The (010) surface plane of orthorhombic In2GaAs2Sb (Imm2) (t_film = 12.9 Å) was studied in PET-OMat-S+D3(BJ) (machine-learned potential), where its surface energy γ equals 0.68 J m⁻².
Within HSE06@PBE, a sheet of W3S5Se (Cm) (1 layer) (remark: doubtful) is found to have an ionization potential (IP) of 5.66 eV.
Within PBE, the (100) surface of RuCoSi2 (P21) (4.6 Å film) is found to have a density of electronic states g(E) within roughly 0.2 eV on either side of the Fermi level of 0.895 states/eV per atom, a spin polarisation in the vicinity of the Fermi level of -23.54 % and a maximum site-projected spin moment of 0.331 μB.
orthorhombic ZrTa2C3 (Pmmn) was studied in PBE, where its unit-cell edge length a equals 3.210 Å, its b equals 4.554 Å, its c equals 9.642 Å, its theoretical density equals 11.53 g/cm3, its mean distance to the closest neighbouring atom equals 2.247 Å and its separation of the closest pair of atoms equals 2.236 Å.
Within LDA, Nb replacing W (Nb_{W}) in 2H-tungsten diselenide (P63/mmc) (sublattice concentration 1/8) (remark: doubtful: it includes the strain energy of another functional's geometry) is found to have an energy of substitution of -0.75 eV.
TaN (P-6m2) (under -2.4% of biaxial strain in the (0001) plane) was studied in PBEsol, where its density of electronic states g(E) within roughly 0.4 eV on either side of the Fermi level equals 0.050 states/eV per atom.
The (10-10) surface plane of rhombohedral Mg5Au (R32) (t_film = 6.2 Å) was studied in PBE, where its surface energy γ equals 0.70 J m⁻².
Within PBE+D3(BJ), the (11-20) surface plane of rhombohedral Ga2AlB2P5 (R3m) (t_film = 7.2 Å) is found to have a calculated bandgap energy of 0.96 eV.
The (010) surface plane of monoclinic Ta2Nb2CN3 (C2/m) (t_film = 7.5 Å) was studied in r2SCAN, where its calculated bandgap energy equals 0.00 eV.
Within PBE, Zr2NbN3 (Immm) is found to have a unit-cell edge length a of 3.204 Å, a b of 4.532 Å, a c of 9.644 Å, a theoretical density of 7.526 g/cm3, a mean distance to the closest neighbouring atom of 2.256 Å and a separation of the closest pair of atoms of 2.245 Å.
Within PBEsol, the (100) surface of PbCaH4 (Pmn21) (7.2 Å film) is found to have a film thickness measured between the outermost atomic centers of 5.947 Å and a separation of the closest pair of atoms of 1.949 Å.
tetragonal MnFeNi2Pt4 (I4/mmm) was studied in PBE, where its magnetic moment per atom equals 1.18 μB/atom.
Ti replacing Ta (Ti_{Ta}) in hexagonal ordered Ta0.4Nb0.6N (P-6m2) (sublattice concentration 1/8) was studied in r2SCAN+SOC (remark: doubtful), where its density of electronic states g(E) within roughly 0.4 eV on either side of the Fermi level equals 0.140 states/eV per atom.
Sb replacing Ge (Sb_{Ge}) in orthorhombic ordered Ge0.5Si0.5O2 (Cmmm) (sublattice concentration 1/4) was studied in LDA (remark: doubtful: it includes the strain energy of another functional's geometry), where its energy of substitution equals 3.67 eV.
Within PBEsol, Au replacing Mg (Au_{Mg}) in hexagonal LaMg2Al3 (P6/mmm) (sublattice concentration 1/12) is found to have a density of electronic states g(E) within roughly 0.4 eV on either side of the Fermi level of 0.478 states/eV per atom.
A neutral Hf vacancy defect (Vac_{Hf}) (site 1 of 2) in rhombohedral ordered Hf0.8Zr0.2C (R-3m) (supercell size: 30 atoms) was studied in PBEsol, where its density of electronic states g(E) within roughly 0.4 eV on either side of the Fermi level equals 0.321 states/eV per atom.
Within rigid-ion Morse (force field), SnGeSi2O8 (P1) is found to have a V/N of 16.7 Å³ per atom.
The (001) surface plane of monoclinic ordered CoGe0.5Si0.5 (P21) (t_film = 17.8 Å) was studied in PBEsol, where its E_vac − E_F equals 4.61 eV.
C replacing N (C_{N}) in tetragonal InYAl2N4 (P-42m) (25% C-doped) was studied in PBE0@PBE, where its calculated electronic gap between occupied and empty levels equals 2.204 eV, its total spin moment m_s of the cell equals 1 μB and its maximum site-projected spin moment equals 0.228 μB.
S replacing Cl (S_{Cl}) in cubic strontium chloride (sublattice concentration 1/16) was studied in PBEsol (remark: doubtful: it includes the strain energy of another functional's geometry), where its energy of substitution equals 3.46 eV.
Within PBEsol, the (11-20) surface plane of hexagonal TaInSe2 (P-6m2) (t_film = 8.5 Å) (remark: doubtful) is found to have a density of electronic states g(E) within roughly 0.2 eV on either side of the Fermi level of 0.511 states/eV per atom.
The (001) surface plane of monoclinic Mg2Zn (C2/m) (t_film = 14.2 Å) was studied in LDA (remark: doubtful: it includes the strain energy of another functional's geometry), where its surface energy γ equals 0.94 J m⁻².
A sheet of CdSn3O4 (Amm2) (2 layers) was studied in PBE+D3(BJ), where its energy of cleavage equals 0.66 J m⁻².
A neutral Bi-on-Mn antisite defect (Bi_{Mn}) in tetragonal KMnBi (P4/nmm) (24-atom host supercell, chemical potentials taken from the elemental phases) was studied in PBEsol, where its energy of formation equals 0.48 eV.